DFT results

* amorphous Ga2O3, Ga atom (neighbours O at 1.90, 1.90, 1.92 and 1.98 Å; H at 1.67 Å; nearest metal Ga at 2.74 Å; 1.67 Å from the defect) at an O vacancy holding two H (charge 0; as two H on metals; the missing O was bonded to 4 Ga; nearest metals Ga at 1.8 Å, Ga at 2.1 Å, Ga at 2.2 Å, Ga at 2.3 Å and Ga at 3.2 Å): LAK ΔSCF on r2SCAN geometries (remark: not checked against measurements; a learned potential made the glass) core-level Ga 2p binding-energy shift (relative to its element's mean in the defect-free film) -0.18 eV